According to r2SCAN meta-GGA, TaRu [No. 123] (remark: has imaginary modes) has a softest phonon mode frequency (negative if unstable) of -145 cm-1 and a maximum phonon wavenumber of 233 cm-1. According to r2SCAN meta-GGA, Sr2GeAsN [No. 11] (for T = 300 K) has a phonon frequency at which cumulative κ_lat reaches 50% of the total of 49 cm-1 and a phonon frequency at which cumulative κ_lat reaches 90% of the total of 132 cm-1.